Simulation summary

Q: What does DFT (r2SCAN) give for Al4TaTi5 in P4/mmm, tetragonal?
A: The 3d-projected electron count per Ti site in the occupied bands is 3.0, the occupied Ti 3d band centre relative to E_F is -1.50 eV, the 5d-projected electron count per Ta site in the occupied bands is 4.2, the occupied Ta 5d band centre relative to E_F is -1.39 eV, the 3p-projected electron count per Al site in the occupied bands is 2.4 and the occupied Al 3p band centre relative to E_F is -2.97 eV.

Q: What does r²SCAN+U give for MoNbO6Pa in P-31c, trigonal?
A: The 4d-projected electron count per Mo site in the occupied bands is 4.0, the molybdenum 4d band centre (filled states only, valence band top at zero) is -4.28 eV, the 2p-projected electron count per O site in the occupied bands is 4.8 and the oxygen 2p band centre (filled states only, valence band top at zero) is -5.25 eV.

Q: What does DFT (r2SCAN) give for Zr4MnNi in I422?
A: The 4d-projected electron count per Zr site in the occupied bands is 3.1, the occupied Zr 4d band centre relative to E_F is -1.53 eV, the 3d-projected electron count per Mn site in the occupied bands is 5.7, the occupied Mn 3d band centre relative to E_F is -2.60 eV, the 3d-projected electron count per Ni site in the occupied bands is 8.8 and the occupied Ni 3d band centre relative to E_F is -2.28 eV.

Task: estimate the r²SCAN+rVV10 result for CePaTe4 in Imm2, orthorhombic.
Answer: 5d-projected electron count per Ce site in the occupied bands 2.0, 4f-projected electron count per Ce site in the occupied bands 1.2, occupied Ce 4f band centre relative to E_F -0.61 eV, 6d-projected electron count per Pa site in the occupied bands 2.8, 5f-projected electron count per Pa site in the occupied bands 1.8 and occupied Pa 5f band centre relative to E_F -1.32 eV

Task: estimate the DFT (r2SCAN) result for CuPd6Ta in P4/mmm, tetragonal.
Answer: 5d-projected electron count per Ta site in the occupied bands 3.6, occupied Ta 5d band centre relative to E_F -3.40 eV, 4d-projected electron count per Pd site in the occupied bands 9.3, occupied Pd 4d band centre relative to E_F -2.94 eV, 3d-projected electron count per Cu site in the occupied bands 9.8 and occupied Cu 3d band centre relative to E_F -1.91 eV

Task: estimate the DFT (r2SCAN) result for CoIn12La4 in Im-3m, cubic.
Answer: 5s-projected electron count per In site in the occupied bands 1.1, occupied In 5s band centre relative to E_F -5.30 eV, 5p-projected electron count per In site in the occupied bands 1.9 and occupied In 5p band centre relative to E_F -2.58 eV

Q: What does DFT (r2SCAN) give for AlH4Th2 in I4/mcm, tetragonal?
A: The 6d-projected electron count per Th site in the occupied bands is 2.6, the occupied Th 6d band centre relative to E_F is -3.56 eV, the 5f-projected electron count per Th site in the occupied bands is 0.6, the occupied Th 5f band centre relative to E_F is -2.12 eV, the 3p-projected electron count per Al site in the occupied bands is 2.0 and the occupied Al 3p band centre relative to E_F is -1.62 eV.

Q: What does DFT (r2SCAN) give for Ag2HgHF6 in Pc?
A: The 2p-projected electron count per F site in the occupied bands is 5.7 and the fluorine 2p band centre (filled states only, valence band top at zero) is -3.99 eV.

Task: estimate the r²SCAN+rVV10 result for GePbTe3Tl in P2_1/m, monoclinic.
Answer: 4s-projected electron count per Ge site in the occupied bands 1.7, occupied Ge 4s band centre relative to E_F -8.38 eV, 4p-projected electron count per Ge site in the occupied bands 2.3, 5s-projected electron count per Te site in the occupied bands 1.8, occupied Te 5s band centre relative to E_F -11.02 eV and 5p-projected electron count per Te site in the occupied bands 4.2

Q: What does DFT (r2SCAN) give for Ga2InZr5 in I4/mcm, tetragonal?
A: The 4s-projected electron count per Ga site in the occupied bands is 1.1, the occupied Ga 4s band centre relative to E_F is -6.46 eV, the 4p-projected electron count per Ga site in the occupied bands is 2.4 and the occupied Ga 4p band centre relative to E_F is -2.01 eV.

Task: estimate the DFT (r2SCAN) result for AlSnY2 in P2_1/m, monoclinic.
Answer: 4d-projected electron count per Y site in the occupied bands 2.0, occupied Y 4d band centre relative to E_F -1.57 eV, 3p-projected electron count per Al site in the occupied bands 2.4, occupied Al 3p band centre relative to E_F -1.95 eV, 5s-projected electron count per Sn site in the occupied bands 1.3 and occupied Sn 5s band centre relative to E_F -7.70 eV

Task: estimate the r²SCAN+U+rVV10 result for TiH2Cl3 in P63/mmc.
Answer: 3d-projected electron count per Ti site in the occupied bands 2.5, 1s-projected electron count per H site in the occupied bands 1.0, hydrogen 1s band centre (filled states only, valence band top at zero) -4.59 eV, 3p-projected electron count per Cl site in the occupied bands 5.4 and chlorine 3p band centre (filled states only, valence band top at zero) -3.32 eV

Q: What does r²SCAN+rVV10 give for AsCaSbSrZn in Cmc2_1, orthorhombic?
A: The 4s-projected electron count per As site in the occupied bands is 1.8, the arsenic 4s band centre (filled states only, valence band top at zero) is -10.53 eV, the 4p-projected electron count per As site in the occupied bands is 4.8 and the arsenic 4p band centre (filled states only, valence band top at zero) is -2.14 eV.

Q: What does DFT (r2SCAN) give for CaGa4Pt2Sr in Amm2, orthorhombic?
A: The 5d-projected electron count per Pt site in the occupied bands is 9.0, the occupied Pt 5d band centre relative to E_F is -3.73 eV, the 4s-projected electron count per Ga site in the occupied bands is 1.3, the occupied Ga 4s band centre relative to E_F is -6.33 eV, the 4p-projected electron count per Ga site in the occupied bands is 2.4 and the occupied Ga 4p band centre relative to E_F is -2.98 eV.

Task: estimate the DFT (r2SCAN) result for LaMn5P3 in Cmcm, orthorhombic.
Answer: 5d-projected electron count per La site in the occupied bands 2.3, occupied La 5d band centre relative to E_F -3.09 eV, 4f-projected electron count per La site in the occupied bands 0.2, occupied La 4f band centre relative to E_F -1.99 eV, 3d-projected electron count per Mn site in the occupied bands 5.8 and occupied Mn 3d band centre relative to E_F -2.82 eV

Task: estimate the r²SCAN+rVV10 result for C8H12CuN6O8 in P2_1/c, monoclinic.
Answer: 2p-projected electron count per N site in the occupied bands 2.9, nitrogen 2p band centre (filled states only, valence band top at zero) -5.45 eV, 1s-projected electron count per H site in the occupied bands 0.6 and hydrogen 1s band centre (filled states only, valence band top at zero) -6.51 eV